r2SCAN predicts that Sr3MoO6 in P21/c (external pressure of 8 GPa) has a lattice parameter a of 5.702 angstrom, a unit-cell parameter b of 5.976 angstrom, a unit-cell edge length c of 9.977 angstrom, a crystallographic density Dx of 5.427 g/cm³, an average nearest-neighbor distance of 2.062 angstrom and a minimum distance from O to its nearest neighbors of 1.909 angstrom.

r²SCAN+rVV10 gives Pb2Se3 in R-3c ((0001) in-plane biaxial strain of +0.5%) a lattice parameter a of 7.345 angstrom, a unit-cell edge length c of 19.61 angstrom, a crystallographic density Dx of 7.081 g/cm³, an average nearest-neighbor distance of 2.874 angstrom, a minimum distance from Se to its nearest neighbors of 2.874 angstrom and a maximum distance from Se to its first-shell neighbors of 2.977 angstrom.